When In2AgCuSe2Te2 (P1, No. 1) is calculated with PBEsol, the mean atomic volume is 28.3 Å³ per atom.
When MoN2F4 (P-1, No. 2) (under an applied pressure of 2 GPa) is calculated with r²SCAN+rVV10, the magnetic moment per atom is 0.29 μB/atom.